- YNbCu₂Si₄ [#99]: PET-MAD-S 1.6 (machine-learned potential) K_0 119 GPa
- YGaO₃ [#156]: RPBE (remark: doubtful: it relaxed to a cell whose proportions differ from the given one's by over 8%) K_0 36 GPa
- Rb2PbCuBr6 [Fm-3m]: PET-OMat-S (machine-learned potential) K_0 25 GPa
- InCd₃ [#221], on the lattice of NbCd3: DFT (PBEsol) K_0 122 GPa
- ordered Cd₀.₅Zn₀.₅S₀.₇₅Se₀.₂₅ [#156]: DFT (r2SCAN) K_0 64 GPa
- Mn₂NiPdSb₂ [#160]: PET-OMat-S (machine-learned potential) K_0 106 GPa
- Ti2NiAl3 [Pmm2]: EAM (force field) K_0 85 GPa
- CsCl-type NiZr: PET-OMat-S (machine-learned potential) K_0 133 GPa
- Ag3Cu3SnSb [Pmm2]: PET-OMAD-S (machine-learned potential) K_0 99 GPa
- AuAg₂Bi [#187]: MACE-MPA-0 (machine-learned potential) K_0 64 GPa
- tungsten monocarbide [#186], on the lattice of WN: PET-MAD-S 1.6 (machine-learned potential) K_0 330 GPa [experiment: unstrained WC (P-6m2): bulk modulus 421 GPa]
- Ti₂Nb₂VN₅ [#107]: PET-OMat-S (machine-learned potential) K_0 272 GPa
- NaAgSe [#129]: PBE+D3(BJ) K_0 44 GPa
- YAlN2 [P4/mmm]: AM05 K_0 182 GPa
- half-Heusler LiMgBi [F-43m]: vdW-DF-cx K_0 31 GPa
- NiCo₂Si [#225]: PET-OMat-S (machine-learned potential) (remark: doubtful: the cell is unstable against strain in DFT) K_0 221 GPa